Calculated properties

* amorphous InGaZnO₄ cooled from the melt at 3 K/ps, O atom (bonded to 2 In and 2 Ga at 1.86 to 2.40 Å), defect-free quenched configuration #4: LAK on r2SCAN geometries (remark: such values missed their lab check; a learned potential made the glass) electric quadrupole coupling constant C_Q of the O-17 nucleus 4.27 MHz